Q: What does PET-OMat-S+D3(BJ) (machine-learned potential) give for CdZnHgSSe2 [No. 1]?
A: The shear modulus (Hill average) is 18.07 GPa, the Young's modulus (Hill average) is 48.92 GPa, the energy of mixing from HgZn2SSe2 and HgCd2SSe2 in the Cm structure is 0.398 meV/atom, the Poisson's ratio (Hill average) is 0.354, the longitudinal speed of sound in a polycrystal is 3.603 km/s and the transverse speed of sound in a polycrystal is 1.715 km/s.

Q: What does PET-OMat-S (machine-learned potential) give for ScZrRuCo [F-43m]?
A: The shear modulus (Hill average) is 61.00 GPa, the Young's modulus (Hill average) is 160.4 GPa, the elastic constant C11 is 234.9 GPa, the elastic constant C12 is 98.60 GPa, the elastic constant C44 is 56.63 GPa and the Poisson's ratio (Hill average) is 0.315.

Q: What does PET-OMat-S (machine-learned potential) give for PtCoIr2 [No. 99]?
A: The shear modulus (Hill average) is 140.2 GPa, the Young's modulus (Hill average) is 350.1 GPa, the elastic constant C11 is 473.4 GPa, the elastic constant C12 is 96.90 GPa, the elastic constant C13 is 155.4 GPa and the elastic constant C33 is 333.5 GPa.

Task: estimate the r2SCAN meta-GGA result for Eu3BaH4Cl4 [No. 107].
Answer: shear modulus (Hill average) 24.62 GPa, Young's modulus (Hill average) 61.72 GPa, highest zone-centre vibration of the computed cell 976.9 cm⁻¹, largest spin moment on one atom 6.827 μB, energy of mixing from EuHCl and BaHCl in the P4/nmm structure 19.17 meV/atom and Poisson's ratio (Hill average) 0.254

Task: estimate the SevenNet-0 (machine-learned potential) result for CsPbTlBr6 [P312].
Answer: shear modulus (Hill average) 5.70 GPa, Young's modulus (Hill average) 14.99 GPa, elastic constant C11 24.59 GPa, elastic constant C12 10.66 GPa, elastic constant C13 8.69 GPa and elastic constant C33 18.14 GPa

Task: estimate the MACE-MPA-0 (machine-learned potential) result for VMnGa [I4mm].
Answer: shear modulus (Hill average) 83.35 GPa, Young's modulus (Hill average) 210.1 GPa, elastic constant C11 231.3 GPa, elastic constant C12 107.0 GPa, elastic constant C13 100.9 GPa and elastic constant C33 233.2 GPa

Task: estimate the PET-MAD-S 1.6 (machine-learned potential) result for Bi5Sn2Cs6Sb [No. 1].
Answer: shear modulus (Hill average) 8.16 GPa, Young's modulus (Hill average) 20.57 GPa, highest zone-centre vibration of the computed cell 136.1 cm⁻¹, energy of mixing from Cs3SnSb3 and Cs3SnBi3 in the Cm structure 1.985 meV/atom, Poisson's ratio (Hill average) 0.261 and longitudinal speed of sound in a polycrystal 2.152 km/s

Q: What does SevenNet-0 (machine-learned potential) give for K2BaCd2Te4 [C2/m]?
A: The shear modulus (Hill average) is 4.66 GPa, the Young's modulus (Hill average) is 12.40 GPa, the Poisson's ratio (Hill average) is 0.331, the longitudinal speed of sound in a polycrystal is 2.045 km/s, the transverse speed of sound in a polycrystal is 1.028 km/s and the elastic Debye temperature is 100.5 K.

Q: What does MACE-MPA-0 (machine-learned potential) give for Zn4Mg2S5Se [No. 1]?
A: The shear modulus (Hill average) is 25.96 GPa, the Young's modulus (Hill average) is 68.40 GPa, the highest zone-centre vibration of the computed cell is 328.7 cm⁻¹, the energy of mixing from Zn6S5Se and Mg6S5Se in the R3 structure is 3.221 meV/atom, the Poisson's ratio (Hill average) is 0.318 and the longitudinal speed of sound in a polycrystal is 5.272 km/s.

Q: What does PET-OMat-S (machine-learned potential) give for HfTi3C4 [Cmce]?
A: The shear modulus (Hill average) is 138.5 GPa, the Young's modulus (Hill average) is 343.0 GPa, the highest zone-centre vibration of the computed cell is 684.2 cm⁻¹, the energy of mixing from TiC and HfC in the P63/mmc structure is 30.89 meV/atom, the Poisson's ratio (Hill average) is 0.239 and the longitudinal speed of sound in a polycrystal is 7.749 km/s.

Q: What does EAM (force field) give for Al4Cu2Co [No. 166] (remark: doubtful: it relaxed to a cell whose proportions differ from the given one's by over 8%)?
A: The shear modulus (Hill average) is 35.61 GPa, the Young's modulus (Hill average) is 95.12 GPa, the elastic constant C11 is 151.7 GPa, the elastic constant C12 is 71.68 GPa, the elastic constant C13 is 63.92 GPa and the elastic constant C33 is 164.8 GPa.

Q: What does PET-OMat-S (machine-learned potential) give for AlPd5CuLa2 [No. 8]?
A: The shear modulus (Hill average) is 30.61 GPa, the Young's modulus (Hill average) is 83.23 GPa, the highest zone-centre vibration of the computed cell is 341.6 cm⁻¹, the Poisson's ratio (Hill average) is 0.360, the longitudinal speed of sound in a polycrystal is 4.005 km/s and the transverse speed of sound in a polycrystal is 1.875 km/s.

Q: What does PET-MAD-S 1.6 (machine-learned potential) give for Y6C2N [C2/m]?
A: The shear modulus (Hill average) is 27.70 GPa, the Young's modulus (Hill average) is 71.33 GPa, the Poisson's ratio (Hill average) is 0.287, the longitudinal speed of sound in a polycrystal is 4.465 km/s, the transverse speed of sound in a polycrystal is 2.439 km/s and the elastic Debye temperature is 286.3 K.

Q: What does PET-OMat-S (machine-learned potential) give for Co3Al [I4/mmm]?
A: The shear modulus (Hill average) is 65.23 GPa, the Young's modulus (Hill average) is 174.8 GPa, the elastic constant C11 is 318.9 GPa, the elastic constant C12 is 58.80 GPa, the elastic constant C13 is 167.8 GPa and the elastic constant C33 is 211.3 GPa.

Task: estimate the PET-OMat-S (machine-learned potential) result for WZr2Si2 [No. 127].
Answer: shear modulus (Hill average) 114.9 GPa, Young's modulus (Hill average) 279.5 GPa, elastic constant C11 332.4 GPa, elastic constant C12 105.6 GPa, elastic constant C13 92.29 GPa and elastic constant C33 250.4 GPa

Q: What does SevenNet-0+D3(BJ) (machine-learned potential) give for InAlGa2Se6 [No. 8]?
A: The shear modulus (Hill average) is 16.01 GPa, the Young's modulus (Hill average) is 41.62 GPa, the highest zone-centre vibration of the computed cell is 296.1 cm⁻¹, the energy of mixing from GaAlSe3 and GaInSe3 in the Cmc21 structure is 6.826 meV/atom and the Poisson's ratio (Hill average) is 0.300.